Computed values

Q: What does HSE06 ΔSCF on r²SCAN geometries give for an In atom (neighbours O at 2.10, 2.11, 2.12, 2.12 and 2.29 Å; nearest metal Ga at 3.33 Å; 2.24 Å from the defect) at an O vacancy (charge +2; the missing O was bonded to 3 In and 1 Ga; nearest metals In at 2.0 Å, In at 2.2 Å, Ga at 2.8 Å, In at 2.8 Å and In at 3.5 Å) in amorphous InGaZnO4 quenched at 270 K/ps (remark: not checked against measurements; a learned potential made the glass; the structure isn't a minimum in HSE06; includes a lasting rearrangement of the glass; without the cell's charged background, about 0.2 eV higher per unit of positive charge)?
A: The In 3d XPS binding energy shift vs. the mean over In atoms in the defect-free film is 0.18 eV.

Task: estimate the HSE06 ΔSCF on r²SCAN geometries result for magnesium replacing indium in bixbyite In2O3 (charge -1, on the In site with 6 O at 2.18 Å, atom: In with 6 O at 2.14 to 2.23 Å, 3.3 Å from the defect) (remark: such values missed their lab check, which had only other elements).
Answer: In 3d core-level shift relative to the same site in the perfect crystal -0.43 eV and In 3d XPS chemical shift vs. the mean of all indium sites in the defect-free crystal -0.42 eV

Task: estimate the r²SCAN ΔSCF result for an In atom (with a share of the trapped electrons; neighbours O at 2.07, 2.17, 2.26 and 2.37 Å; nearest metal Ga at 2.65 Å; 1.45 Å from the defect) at an O vacancy (charge 0; the missing O was bonded to 1 In and 3 Ga; nearest metals In at 1.5 Å, Ga at 1.6 Å, Ga at 2.7 Å, Ga at 2.7 Å and Ga at 3.1 Å) in amorphous In-Ga mixed oxide with a molar In-to-Ga ratio of 1:1 (remark: not checked against measurements; a learned potential made the glass; includes a lasting rearrangement of the glass).
Answer: In 3d XPS binding energy shift vs. the mean over In atoms in the defect-free film -0.42 eV